[r²SCAN] DyRh2Si2 in P4/nmm (remark: 4f levels left out): theoretical energy gap = 0.0 eV
[r2SCAN+D4] AgPS in Pnma: shear elastic modulus = 17 GPa, Young's modulus E = 48 GPa
[r2SCAN+D4] skippenite (Bi2TeSe2) in R-3m: shear elastic modulus = 18 GPa, Young's modulus E = 45 GPa
[r2SCAN+D4] ordered SbTe0.5Se2.5 in Cmcm: magnetic moment = 0.0 Bohr magnetons per atom
[r²SCAN] Zn3MnS4 in I-42m: maximum longitudinal piezoelectric strain coefficient = 2.0 pC/N, maximum longitudinal piezoelectric stress coefficient = 0.16 C m⁻², highest e31,f of a substrate-clamped film = 0.14 C m⁻², dh = 0.0 pC/N, max. piezoelectric shear coefficient d_shear = 3.43 pC/N
[r2SCAN+rVV10] NiAu3 in P4/mmm: average volume per atom = 15 Å^3/atom
[harmonic phonons (r2SCAN+U, with PBEsol+U's Born charges)] Sr2NiMoO6 in I4/m: softest zone-centre optic mode frequency (r²SCAN+U, negative when imaginary) = 35 cm^-1, r2SCAN+U maximum zone-center phonon frequency without the nonanalytic correction = 819 cm^-1, r2SCAN+U frequency of the lowest cell-doubling zone-boundary phonon (imaginary modes listed as negative) = 29 cm^-1, lowest phonon frequency ω_min in r2SCAN+U (negative if imaginary, otherwise set to 0) = 0 cm^-1, upper limit of the r²SCAN+U phonon spectrum = 819 cm^-1, ⟨ωph⟩ (r2SCAN+U) = 322 cm^-1
[HSE] Sn3SiO8 in P3221: theoretical Eg (direct) = 3.90 eV